Calculated properties

binary-encounter-Bethe (BEB) theory on G0W0 levels//ωB97X-D3(BJ) gives gaseous TeCl(NiPr2) (name: chloro(diisopropylamido)tellurium) (remark: not checked against measurements) a total electron-impact ionization cross section at 10 eV of 0.799 Å², a total electron-impact ionization cross section at 12 eV of 1.92 Å², a total electron-impact ionization cross section at 15 eV of 5.26 Å², a total electron-impact ionization cross section at 20 eV of 11.9 Å², a total electron-impact ionization cross section at 30 eV of 21.1 Å² and a total electron-impact ionization cross section at 50 eV of 27.9 Å².